DFT results

We ran B3LYP-D4/C-PCM on the third transition state in the aqueous cleavage of the Si-H bond of SiH(NH2)2-H (a cluster model of hydrogen-rich nitride or polysilazane) by water (3 further explicit waters, in pure water, associative path; at this point: 2 H transfers) and found that its d(Si–H) for the bond to the leaving group is 1.486 Å and its imaginary-mode frequency ν_i (magnitude) is 1081 1/cm.
We ran B3LYP-D4/C-PCM on the second intermediate in the aqueous cleavage of the Si-H bond of Si-H at a corner of a ten-atom cage cut from silicon and capped with H, as on a (111) face (a cluster model of silicon) by NH2O⁻ (3 further explicit waters, etchant at 1 mol/L, associative path; at this point: with the bond broken and a new group on the center) and found that its d(Si–H) for the bond to the leaving group is 4.362 Å, its Si–O bond distance (new bond) is 1.697 Å and its ∠(new bond, bond to LG) is 48 degrees.